DFT results

Q: What does DFT-r2SCAN give for Tb4IrIn in F-43m, #216 (remark: metallic, and in good metals electrons carry most of the heat)?
A: The bulk-to-shear modulus ratio is 2.16, the longitudinal wave velocity is 3.38 km/s, the shear-wave speed cs is 1.81 km/s, the average acoustic velocity is 2.02 km/s, the θ_Debye is 202 K and the minimum lattice contribution to the thermal conductivity is 0.44 W m⁻¹ K⁻¹.

Q: What does DFT-r2SCAN give for caesium lanthanum sulfate (CsLa(SO4)2) in P2_1/c, #14?
A: The bulk-to-shear modulus ratio is 1.85, the longitudinal wave velocity is 3.59 km/s, the shear-wave speed cs is 2.01 km/s, the average acoustic velocity is 2.24 km/s, the θ_Debye is 266 K and the minimum lattice contribution to the thermal conductivity is 0.67 W m⁻¹ K⁻¹.

Q: What does r2SCAN+rVV10 give for C12H26Br2CaN6O8 in P-1, #2?
A: The bulk-to-shear modulus ratio is 2.09, the longitudinal wave velocity is 4.00 km/s, the shear-wave speed cs is 2.17 km/s, the average acoustic velocity is 2.42 km/s, the θ_Debye is 337 K and the minimum lattice contribution to the thermal conductivity is 1.0 W m⁻¹ K⁻¹.

Task: estimate the DFT-r2SCAN result for CeNiGa in P-62m, #189 (remark: metallic, and in good metals electrons carry most of the heat).
Answer: bulk-to-shear modulus ratio 2.43, longitudinal wave velocity 4.36 km/s, shear-wave speed cs 2.25 km/s, average acoustic velocity 2.51 km/s, θ_Debye 286 K and minimum lattice contribution to the thermal conductivity 0.72 W m⁻¹ K⁻¹

Task: estimate the DFT-r2SCAN result for YF3 in P63/m.
Answer: bulk-to-shear modulus ratio 2.00, longitudinal wave velocity 5.28 km/s, shear-wave speed cs 2.89 km/s, average acoustic velocity 3.23 km/s, θ_Debye 405 K and minimum lattice contribution to the thermal conductivity 1.1 W m⁻¹ K⁻¹

Q: What does r2SCAN+rVV10 give for C8H5NO2 in P-1, #2?
A: The bulk-to-shear modulus ratio is 2.65, the longitudinal wave velocity is 3.93 km/s, the shear-wave speed cs is 1.97 km/s, the average acoustic velocity is 2.21 km/s, the θ_Debye is 307 K and the minimum lattice contribution to the thermal conductivity is 0.95 W m⁻¹ K⁻¹.

Task: estimate the r2SCAN+rVV10 result for Ba2SnAs2 in P2_1/c, #14.
Answer: bulk-to-shear modulus ratio 1.70, longitudinal wave velocity 3.46 km/s, shear-wave speed cs 1.99 km/s, average acoustic velocity 2.21 km/s, θ_Debye 205 K and minimum lattice contribution to the thermal conductivity 0.40 W m⁻¹ K⁻¹

Task: estimate the DFT-r2SCAN result for Sc3ZnO in C2/m, #12 (remark: metallic, and in good metals electrons carry most of the heat).
Answer: bulk-to-shear modulus ratio 1.58, longitudinal wave velocity 6.15 km/s, shear-wave speed cs 3.60 km/s, average acoustic velocity 3.99 km/s, θ_Debye 455 K and minimum lattice contribution to the thermal conductivity 1.1 W m⁻¹ K⁻¹

Task: estimate the DFT-r2SCAN result for LaIr2Al9 in I4_1/amd, #141 (remark: metallic, and in good metals electrons carry most of the heat).
Answer: bulk-to-shear modulus ratio 1.98, longitudinal wave velocity 5.68 km/s, shear-wave speed cs 3.12 km/s, average acoustic velocity 3.48 km/s, θ_Debye 405 K and minimum lattice contribution to the thermal conductivity 1.0 W m⁻¹ K⁻¹

Q: What does DFT-r2SCAN give for Cu4Au4Ge in I4/mmm (remark: metallic, and in good metals electrons carry most of the heat)?
A: The bulk-to-shear modulus ratio is 6.56, the longitudinal wave velocity is 3.51 km/s, the shear-wave speed cs is 1.25 km/s, the average acoustic velocity is 1.42 km/s, the θ_Debye is 171 K and the minimum lattice contribution to the thermal conductivity is 0.55 W m⁻¹ K⁻¹.

Q: What does DFT-r2SCAN give for YMg8Cu4 in I4/mmm (remark: metallic, and in good metals electrons carry most of the heat)?
A: The bulk-to-shear modulus ratio is 2.13, the longitudinal wave velocity is 5.13 km/s, the shear-wave speed cs is 2.76 km/s, the average acoustic velocity is 3.08 km/s, the θ_Debye is 347 K and the minimum lattice contribution to the thermal conductivity is 0.85 W m⁻¹ K⁻¹.

Task: estimate the DFT-r2SCAN result for YCuSb in P-6m2, #187 (remark: metallic, and in good metals electrons carry most of the heat).
Answer: bulk-to-shear modulus ratio 1.68, longitudinal wave velocity 4.77 km/s, shear-wave speed cs 2.75 km/s, average acoustic velocity 3.05 km/s, θ_Debye 324 K and minimum lattice contribution to the thermal conductivity 0.73 W m⁻¹ K⁻¹

Q: What does DFT-r2SCAN give for Ca2HfNbAs4 in P2/m, #10 (remark: metallic, and in good metals electrons carry most of the heat)?
A: The bulk-to-shear modulus ratio is 1.53, the longitudinal wave velocity is 5.03 km/s, the shear-wave speed cs is 2.97 km/s, the average acoustic velocity is 3.29 km/s, the θ_Debye is 350 K and the minimum lattice contribution to the thermal conductivity is 0.78 W m⁻¹ K⁻¹.

Q: What does DFT-r2SCAN give for CuHgSeCl in Pbam, #55?
A: The bulk-to-shear modulus ratio is 2.90, the longitudinal wave velocity is 2.80 km/s, the shear-wave speed cs is 1.36 km/s, the average acoustic velocity is 1.53 km/s, the θ_Debye is 158 K and the minimum lattice contribution to the thermal conductivity is 0.37 W m⁻¹ K⁻¹.

Q: What does r2SCAN+U give for Mg3Fe2O5 in P-1?
A: The bulk-to-shear modulus ratio is 1.85, the longitudinal wave velocity is 8.05 km/s, the shear-wave speed cs is 4.51 km/s, the average acoustic velocity is 5.02 km/s, the θ_Debye is 702 K and the minimum lattice contribution to the thermal conductivity is 2.1 W m⁻¹ K⁻¹.

Q: What does DFT-r2SCAN give for NiGa5 in I4/mcm, #140 (remark: metallic, and in good metals electrons carry most of the heat)?
A: The bulk-to-shear modulus ratio is 1.74, the longitudinal wave velocity is 4.75 km/s, the shear-wave speed cs is 2.71 km/s, the average acoustic velocity is 3.01 km/s, the θ_Debye is 358 K and the minimum lattice contribution to the thermal conductivity is 0.90 W m⁻¹ K⁻¹.

Q: What does DFT-r2SCAN give for CuCrSnS4 in Imma?
A: The bulk-to-shear modulus ratio is 1.93, the longitudinal wave velocity is 5.71 km/s, the shear-wave speed cs is 3.16 km/s, the average acoustic velocity is 3.52 km/s, the θ_Debye is 394 K and the minimum lattice contribution to the thermal conductivity is 0.94 W m⁻¹ K⁻¹.

Q: What does DFT-r2SCAN give for FePd2Cu in I4/mmm, #139 (remark: metallic, and in good metals electrons carry most of the heat)?
A: The bulk-to-shear modulus ratio is 2.64, the longitudinal wave velocity is 5.16 km/s, the shear-wave speed cs is 2.59 km/s, the average acoustic velocity is 2.90 km/s, the θ_Debye is 363 K and the minimum lattice contribution to the thermal conductivity is 1.0 W m⁻¹ K⁻¹.

Q: What does DFT-r2SCAN give for K4LiNp3O12 in Im-3m?
A: The bulk-to-shear modulus ratio is 1.81, the longitudinal wave velocity is 4.91 km/s, the shear-wave speed cs is 2.77 km/s, the average acoustic velocity is 3.08 km/s, the θ_Debye is 369 K and the minimum lattice contribution to the thermal conductivity is 0.94 W m⁻¹ K⁻¹.

Task: estimate the DFT-r2SCAN result for Ta4GeP in P4/mcc (remark: metallic, and in good metals electrons carry most of the heat).
Answer: bulk-to-shear modulus ratio 2.17, longitudinal wave velocity 5.05 km/s, shear-wave speed cs 2.70 km/s, average acoustic velocity 3.01 km/s, θ_Debye 356 K and minimum lattice contribution to the thermal conductivity 0.91 W m⁻¹ K⁻¹

Task: estimate the DFT-r2SCAN result for Sr2Pd3Zn6 in P-62m (remark: metallic, and in good metals electrons carry most of the heat).
Answer: bulk-to-shear modulus ratio 2.95, longitudinal wave velocity 3.64 km/s, shear-wave speed cs 1.76 km/s, average acoustic velocity 1.97 km/s, θ_Debye 218 K and minimum lattice contribution to the thermal conductivity 0.55 W m⁻¹ K⁻¹

Q: What does DFT-r2SCAN give for LaV6Sn6 in P6/mmm, #191 (remark: metallic, and in good metals electrons carry most of the heat)?
A: The bulk-to-shear modulus ratio is 1.18, the longitudinal wave velocity is 4.79 km/s, the shear-wave speed cs is 3.02 km/s, the average acoustic velocity is 3.33 km/s, the θ_Debye is 365 K and the minimum lattice contribution to the thermal conductivity is 0.82 W m⁻¹ K⁻¹.

Q: What does DFT-r2SCAN give for La2Ir4InSb3 in P-4m2, #115 (remark: metallic, and in good metals electrons carry most of the heat)?
A: The bulk-to-shear modulus ratio is 3.61, the longitudinal wave velocity is 4.07 km/s, the shear-wave speed cs is 1.83 km/s, the average acoustic velocity is 2.06 km/s, the θ_Debye is 220 K and the minimum lattice contribution to the thermal conductivity is 0.55 W m⁻¹ K⁻¹.

Task: estimate the DFT-r2SCAN result for Cu2SnSe2S in Cmc21.
Answer: bulk-to-shear modulus ratio 2.49, longitudinal wave velocity 4.30 km/s, shear-wave speed cs 2.20 km/s, average acoustic velocity 2.46 km/s, θ_Debye 261 K and minimum lattice contribution to the thermal conductivity 0.61 W m⁻¹ K⁻¹